First-principles data

crystal & symmetry & method & site magnetic moment (max.) [Bohr magnetons] & saturation magnetization [T] & energy by which FM order is favored over the best competing order [meV per magnetic atom] \\
\hline
Ni$_{6}$Fe$_{2}$O$_{9}$ & P-31m & r2SCAN+U & 3.98 & 0.00 & -112 \\